- bcc Mo Σ13 (431)[-111] symmetric tilt grain boundary containing Mg, substituting for Mo 2.3 Å from the boundary plane, one solute atom per 1.01 nm²: DFT (r2SCAN) (remark: this method missed its lab check) E_seg vs. substitutional solute in bulk Mo (E_seg < 0: segregation favored) 0.05 eV